DFT results

Q: What does rev-vdW-DF2 give for CCHCHCCCHO adsorbed on Mo(111) (remark: this method missed its lab check)?
A: The formation energy referenced to gas-phase CH4, H2O and H2 is 4.89 eV.

Task: estimate the r²SCAN+rVV10//rev-vdW-DF2 result for CCHCHCO adsorbed on the Ru (10-11) facet (remark: the same calculation in rev-vdW-DF2 missed its lab check).
Answer: formation energy referenced to gas-phase CH4, H2O and H2 3.49 eV

Task: estimate the HISS result for interstitial O in amorphous InGaZnO4 of low density (5.53 g/cm³) (at a site where it rests at charge 0 as a peroxide ion, with O bonded to Zn at 1.96 Å, In at 2.13 Å, and O bonded to In at 2.18 Å, In at 2.24 Å, In at 2.33 Å, Fermi level at the conduction band minimum, against ½O2) (remark: a learned potential made the glass; not checked against measurements, and a related check on crystals missed; one site in one model).
Answer: E^f (q = 0) 0.37 eV

Q: What does r²SCAN+rVV10//rev-vdW-DF2 give for Rh(CH2CHCH2)2 adsorbed on the Rh (211) facet (remark: the same calculation in rev-vdW-DF2 missed its lab check; the slab's lower magnetic state isn't used)?
A: The formation energy referenced to solid Rh and gas-phase CH4 and H2 is 3.79 eV.